Simulation summary

Within HSE06+D3, SiTe2 [P21/c] is found to have a mean spacing of the layers of 6.806 Å.

monoclinic Sn4PtS8Se2 [Cm] was studied in r2SCAN+D3(BJ), where its mean spacing of the layers equals 5.960 Å.

HfTiSnS6 [Cm] was studied in r2SCAN+D3(BJ), where its mean spacing of the layers equals 5.871 Å.

NbMo4SSe9 [Cm] was studied in r2SCAN+D3(BJ), where its mean spacing of the layers equals 6.330 Å.